DFT results

Formula	Symmetry	Theory	low-frequency dielectric constant	lab value
orthorhombic AuK2As	No. 63	r2SCAN meta-GGA	11.9	-
orthorhombic AuPO4	No. 72	r2SCAN+rVV10	6.7	-
scheelite-type LaAsO4	-	r2SCAN meta-GGA	14.5	-
tetragonal Zr2Ba3Se3S4	No. 139	r2SCAN+rVV10	45.9	-
monoclinic Bi2YO3Cl3	No. 12	r2SCAN+D4	23.7	-
rhombohedral ZnNa4P2	No. 166	r2SCAN+rVV10	8.3	-
cubic SnPdS	No. 198	r2SCAN+rVV10	37.9	-
hexagonal ScK3Si2O7	No. 194	r2SCAN meta-GGA	8.5	-
rhombohedral AlBiO3	No. 161	HSE06 hybrid DFT	41.4	static permittivity 94.2 (rhombohedral, ceramic, 298 K)
rhombohedral Mg2NaRbF6	No. 146	r2SCAN meta-GGA	10.6	-
Na4Ti11O24	Cmcm	r2SCAN meta-GGA	43.8	-
orthorhombic ZrPbS3	No. 62	DFT (PBEsol)	72.5	-
rhombohedral TlSbSe2	No. 160	r2SCAN meta-GGA	113.6	-
hexagonal LiF	No. 194	r2SCAN meta-GGA	9.3	LiF (Fm-3m): static permittivity 9 (298 K)
orthorhombic BeCN2	No. 36	r2SCAN meta-GGA	9.1	-
rhombohedral NaOH	No. 160	r2SCAN meta-GGA	5.4	-
Mg2Ru(CN)6	P-31m	r2SCAN+rVV10	6.0	-
Pb2ScF7	Immm	r2SCAN meta-GGA	50.4	-
orthorhombic NaNO3	No. 40	r2SCAN meta-GGA	7.1	NaNO3 (phase not stated): static permittivity 6.85 (292 K, at 0.2 MHz)
tetragonal ThSe2	No. 85	r2SCAN meta-GGA	25.0	-
InTeBr	P21/c	r2SCAN+rVV10	10.3	-
PbAs2O6	P-31m	r2SCAN meta-GGA	18.5	-
rhombohedral Ga2AgO4H	No. 166	r2SCAN+rVV10	14.8	-
cubic NaCl	No. 216	r2SCAN+rVV10	3.4	NaCl (NaCl type, Fm-3m): static permittivity 5.77